First-principles data

| Compound | Space group | Case | Functional | Remark | Result | expt. |
|---|---|---|---|---|---|---|
| hexagonal Y3CuAl3Sn2 | P-62m, no. 189 | - | r²SCAN | - | calculated energy gap 0.00 eV | - |
| trigonal Sr2OsO6 | P-3, no. 147 | - | r²SCAN | - | cell volume per atom 12.6 A^3/atom | - |
| Li5GaO4 | P2/m | on the lattice of Li5InO4 | HSE06 | - | mean nearest-neighbour (NN) spacing 1.942 Å; average of the 6 shortest interatomic distances from the Ga site 2.116 Å | - |
| rhombohedral ordered In0.2Al0.8P0.2As0.8 | R3m, no. 160 | +1.5% [0001] uniaxial strain, lateral dimensions fixed | PBEsol | - | minimum optical phonon frequency ω_min at the Γ point (imaginary modes negative) 40.67 cm-1 | - |
| orthorhombic La2P | Pnnm, no. 58 | - | HSE06 | - | E_f -1.11 eV atom⁻¹ | - |
| orthorhombic YBiOS2 | Ima2, no. 46 | - | r2SCAN0 | - | calculated energy gap 3.26 eV | - |
| rhombohedral Lu2SnN | R-3m, no. 166 | - | r²SCAN | - | density 10.56 g/cm3; mean nearest-neighbour (NN) spacing 2.552 Å; length of lattice vector a 3.442 Å; unit-cell edge length c 22.19 Å; average of the 3 shortest interatomic distances from the Lu site 2.356 Å | - |
| cubic Cu7Sn | Fm-3m, no. 225 | - | r²SCAN | - | density 9.162 g/cm3; mean nearest-neighbour (NN) spacing 2.623 Å; length of lattice vector a 7.420 Å; average of the 12 shortest interatomic distances from the Cu site 2.623 Å | - |
| orthorhombic Ta2O5 | Cmmm, no. 65 | starting from the P2/m structure | BEEF-vdW | - | E_f -2.87 eV atom⁻¹ | Ta2O5 (phase not stated): formation enthalpy -2027 kJ/mol |
| cubic Cu8SeO3 | F-43m, no. 216 | - | PBEsol | - | E_f -0.13 eV atom⁻¹ | - |
| In4GaAs3Sb2 | R3m | at 6 GPa | HSE06 | - | calculated energy gap 0.00 eV | - |
| WTe2 | P-6m2 | - | rVV10 | without LO-TO splitting | top zone-centre optical mode 230 cm-1 | - |
| ZnCdSn3O8 | Cm | - | HSE06 | - | calculated energy gap 2.99 eV | - |
| PbTe2 | I4/mcm | - | N12 | - | minimum optical phonon frequency ω_min at the Γ point (imaginary modes negative) -35.52 cm-1 | - |
| CdHg3Zn4Se8 | P3m1 | - | r²SCAN | - | E_f -0.58 eV atom⁻¹ | - |
| Sn2Si2Ge | R3m | -2.4% uniaxial strain along [0001] | GFN1-xTB (tight binding) | - | cell volume per atom 26.3 A^3/atom | - |
| monoclinic ordered Cd0.75Zn0.25Se0.25Te0.75 | Cm, no. 8 | - | r²SCAN | - | E_f -0.60 eV atom⁻¹ | - |
| rhombohedral ordered Hf0.5Zr0.5RhSb | R3m, no. 160 | - | PET-MAD-S 1.6+D3(BJ) (machine-learned potential) | without LO-TO splitting | top zone-centre optical mode 216 cm-1 | - |
| orthorhombic V2MoO8 | Cmm2, no. 35 | +2% [001] uniaxial strain, lateral dimensions fixed | PBEsol | - | strain energy per atom 0.755 meV per atom; σ_uniaxial (tensile > 0) 0.855 GPa | - |
| tetragonal RhAg5 | P4/mmm, no. 123 | - | PBEsol | - | E_f 0.12 eV atom⁻¹ | - |
| monoclinic ZnMoO4 | P2/c, no. 13 | (100) in-plane biaxial strain of -3% | PBEsol | - | strain energy per atom 14.70 meV per atom; ⟨σ∥⟩ (tension positive) -7.383 GPa | - |
| tetragonal ordered Cs0.5Rb0.5NaSe | P4mm, no. 99 | - | PBEsol | - | elastic constant C13 15.80 GPa; elastic constant C33 30.14 GPa; elastic constant C44 8.50 GPa; Poisson's ratio νH in the Hill approximation 0.286; aggregate compressional wave velocity VP 3.028 km s⁻¹; polycrystalline transverse sound velocity 1.657 km s⁻¹ | - |
| trigonal HgZn2SSe2 | P3m1, no. 156 | - | PET-MAD-S 1.6 (machine-learned potential) | without LO-TO splitting | top zone-centre optical mode 299 cm-1 | - |
| orthorhombic ZrGe | Cmcm, no. 63 | - | PET-OMAD-S (machine-learned potential) | - | bulk modulus K 123 GPa | - |